When Cd3Ag5 [Pm] is calculated with SevenNet-0 (machine-learned potential), the ΔE_f is 0.0 eV atom⁻¹.
We ran PBE+SOC on Ag3Cu3Pb2 [Pmm2] (remark: doubtful: it includes the strain energy of another functional's geometry) and found that its ΔE_f is 0.3 eV atom⁻¹.
When NbSTe [P3̄m1] is calculated with LDA (remark: doubtful: it includes the strain energy of another functional's geometry), the ΔE_f is -0.8 eV atom⁻¹.
We ran SevenNet-0 (machine-learned potential) on Hf₂Au₃Ga₃ [Amm2] (remark: doubtful: it relaxed to a cell whose proportions differ from the given one's by over 8%) and found that its ΔE_f is -0.4 eV atom⁻¹.